Calculated properties

* La4SeS3F4 [Fmm2]: DD-r2SCANH+SOC calculated band gap 2.95 eV
* hexagonal AgCu₅ [P6̄2m]: DFT (r2SCAN) calculated band gap 0.00 eV
* tetragonal SrMgZnAl₂ [I4̄m2]: PBEsol+D3(BJ) calculated band gap 0.00 eV
* Sn2O3 [C2/m], +1% biaxial strain in the (001) plane: HSE06+D3(BJ) calculated band gap 1.97 eV
* InAlSTe [Pm], -1% biaxial strain in the (001) plane: DFT-PBEsol calculated band gap 0.53 eV
* trigonal ordered Cd₀.₂₅Zn₀.₇₅Se₀.₇₅Te₀.₂₅ [P3m1], in the unit cell of MgZn₃Se₃Te: DFT-PBEsol calculated band gap 0.45 eV
* monoclinic In₂Ga₄AlAsSb₆ [Cm]: hybrid DFT (HSE06) calculated band gap 0.65 eV
* TaFe2Ga [Fm-3m]: hybrid DFT (HSE06) calculated band gap 1.76 eV
* 1T-HfSe2 [P-3m1], +1% uniaxial strain along [0001]: rev-vdW-DF2 (remark: doubtful: two programs disagree under rev-vdW-DF2) calculated band gap 0.33 eV; vs observed: unstrained HfSe2 (P-3m1): band gap 1.13 eV
* Pb3Zn2S3Te2 [R3m]: hybrid DFT (HSE06) (remark: doubtful: the cells may differ in a second way, such as a distortion that only some of them made, so their differences needn't come from the stated change) calculated band gap 0.70 eV
* tetragonal ordered RbNaSe₀.₅Te₀.₅ [P4mm]: hybrid DFT (HSE06) calculated band gap 2.71 eV
* InGa3Al2As6 [Pmm2], on the lattice of InGa3Al2P6: DD-r2SCANH calculated band gap 1.81 eV
* tetragonal Ti₃Zn [I4/mmm]: hybrid DFT (HSE06) calculated band gap 0.00 eV
* Sn2SiS3Se3 [P3m1]: DFT (LDA) calculated band gap 0.26 eV
* triclinic ordered ZnSi₀.₇₅Ge₀.₂₅N₂ [P1], under 6 GPa: EV93 calculated band gap 3.57 eV
* tetragonal BeAg₂SnS₄ [I4̄2m]: hybrid DFT (HSE06) calculated band gap 1.51 eV